DFT results

formula, symmetry, functional, remark, net magnetization [Bohr magnetons per atom]
AuLiI4, P2_1/c, r2SCAN+rVV10, -, 0.00
SnGeS2, R3m, optB86b-vdW, -, 0.00
HgK2Se2, Ibam, r²SCAN, -, 0.00
RhEuSi, P4/nmm, GGA-PBE, -, 0.00
BiPtSb, P2_13, r²SCAN, -, 0.00
KMoSn3, Pm-3m, r²SCAN, -, 0.00
Zr2BrCl5, Amm2, r2SCAN+rVV10, -, 0.00
TaMgLi3O5, P-1, GGA-PBE, -, 0.00
CrHgCs4Cl8, C2/m, r2SCAN+U, the magnetic order is undecided, 0.29
FeCa3O4, R-3m, r2SCAN+U, the magnetic order is undecided, 0.50
VTiSc3Si4, P2_1, GGA-PBE, -, 0.00
MoTe3, Imm2, r2SCAN+D4, the magnetic order is undecided, 0.00
Fe2Na4SiAs4, I-42m, r²SCAN, -, 0.00
GaCsF4, P4/mmm, PBE0, -, 0.00
Fe5Be2P, I4/mmm, r²SCAN, -, 1.42
Mn2CdLiSe4, I-4, GGA-PBE, -, 0.00
Ni2TiSi2, I4/mmm, r2SCAN+rVV10, the magnetic order is undecided, 0.08
Cu3NaS2, C2/m, r2SCAN+rVV10, -, 0.00
Os6MoSi, P-6m2, r²SCAN, -, 0.00
zirconium(III) iodide, P-62m, HSE06, -, 0.00
MnCoKF7, P-1, r2SCAN+U, -, 0.00
AgLuSe2, I4_1md, r2SCAN+rVV10, -, 0.00
HfYN2, Fd-3m, r²SCAN, -, 0.00
OsIrO4, Pmmm, GGA-PBEsol, -, 0.00
SiOBr2, P-4, r²SCAN, -, 0.00
Ca6TeI10, P-1, r2SCAN+rVV10, -, 0.00
Ga5Pd13, C2/m, GGA-PBE, -, 0.00
YFeC, P4/nmm, GGA-PBE, -, 0.00
LiH6AsO6, P3, r2SCAN+rVV10, -, 0.00
Th2Ti4H9, R3, r²SCAN, -, 0.00
LaRhIn5, P4/mmm, r²SCAN, -, 0.00
TiBeN2, P3m1, r2SCANh, -, 0.00